Simulation summary

HSE06 predicts that Cs6CdGe8 (Fmm2, no. 42) has a calculated band-gap energy of 1.64 eV. r2SCANh predicts that SrBe3O4 (P-62c) has a calculated band-gap energy of 5.48 eV.